r2SCAN+rVV10 run on LaTeS (P4/nmm) finished: bulk modulus = 68 GPa
r2SCAN+rVV10 run on triclinic C16H16Cl4N2O6U (No. 2) finished: bulk modulus = 18 GPa